Calculated properties

Ti2NbVSi3Pd (Pmmm) (2 + 2 superlattice) was studied in PBEsol, where its density equals 6.329 g/cc, its average nearest-neighbor distance equals 2.574 Å, its cell parameter a equals 3.453 Å, its lattice constant b equals 4.132 Å, its lattice constant c equals 15.82 Å and its average distance from V to its 12 nearest neighbors equals 2.701 Å. Within rev-vdW-DF2, a two-dimensional structure of GeBiSbS4 (remark: doubtful) is found to have an electron affinity of 6.21 eV. trigonal BaCaAl4Pb2Si2 (P3m1) (superlattice with a 1 + 1 repeat) was studied in PBE, where its density equals 4.782 g/cc, its average nearest-neighbor distance equals 2.731 Å, its cell parameter a equals 4.397 Å, its lattice constant c equals 15.68 Å, its average distance from Ca to its 9 nearest neighbors equals 3.287 Å and its average distance from Ba to its 9 nearest neighbors equals 3.551 Å. Within r2SCAN, cubic cesium lead bromide (Pm-3m) is found to have a calculated band gap of 2.06 eV.